First-principles data

1. a-InGaZnO4 model prepared by cooling at 3 K/ps, O atom (bonded to 1 In, 1 Ga and 2 Zn; 2.81 Å from the defect) at an O vacancy (charge +2; the missing O was bonded to 1 In and 2 Ga; nearest metals Ga at 2.4 Å, Zn at 2.7 Å, Ga at 2.7 Å, In at 2.8 Å and Zn at 2.8 Å): DFT (r2SCAN) (remark: such values missed their lab check; a learned potential made the glass) C_Q(¹⁷O) -2.84 MHz, η (EFG) 0.49
2. In-Ga-Zn oxide (amorphous, 2:1:1 metal atomic ratio), O atom (bonded to 2 In and 1 Ga; 2.66 Å from the defect) at interstitial H (charge +1; as a hydroxyl; nearest metals In at 2.6 Å, In at 2.7 Å, In at 2.7 Å, Zn at 2.8 Å and Ga at 3.2 Å): HSE06 on r2SCAN geometries (remark: such values missed their lab check; a learned potential made the glass) C_Q(¹⁷O) 3.93 MHz